Computed values

MoSiO5 in P4/mnc | r2SCAN+rVV10 | volume: 13.7 Å³/atom
MgTiNb2 in P21/m | DFT (r2SCAN) | volume: 18.8 Å³/atom
Mo4Li3O5N3 in Cm | r2SCANh | volume: 10.1 Å³/atom
WReFeB6 in Pnma | DFT (r2SCAN) | volume: 8.8 Å³/atom
In2Ca2SrN4 in P21 | DFT (r2SCAN) | volume: 17.2 Å³/atom
Hg3B2H8Te2 in C2 | r2SCAN+rVV10 | volume: 15.7 Å³/atom
RuAgLaO4 in P21/c | DFT (r2SCAN) | volume: 13.6 Å³/atom
YCoMnO5 in P-1 | r2SCAN+U | volume: 11.4 Å³/atom
Cu7LuO12 in Im-3 | DFT (r2SCAN) | volume: 9.4 Å³/atom
MoGa3Zn2O8 in P2221 | DFT (r2SCAN) | volume: 10.6 Å³/atom
Ir2CaO5 in P42/mnm | DFT (r2SCAN) | volume: 11.8 Å³/atom
Sc2Te2S in P21/m | r2SCAN+rVV10 | volume: 26.3 Å³/atom